Compound & Theory & Result \\
\hline
zinc film strained to the in-plane lattice constant of monolayer MoS2 & r2SCAN+rVV10 & biaxial coherency strain relative to the film's own unstrained hexagonal close-packed (0001) plane (positive in tension) 22.3 %; ε_∥ relative to fcc (111) at the same atomic volume (+ tensile, − compressive) 16.6 % \\
pseudomorphic Ti overlayer on clean TaC(100) & r2SCAN+rVV10 & misfit strain ε_m, bcc (100) reference at equal volume per atom (tensile positive) -3.1 % \\